Simulation summary

rearranged m-HfO2(001) slab with HF adsorbed on the bare surface at an areal density of 8.5 nm⁻², removal of one surface atom as H2O(g), 1.05 nm² surface cell by RPBE//r2SCAN+rVV10 (remark: not checked against measurements; a rebuilt layer, which a real surface needn't reach; an upper bound) => energy cost of removal at the easiest site found, with any ligands abstracted from the surface -0.08 eV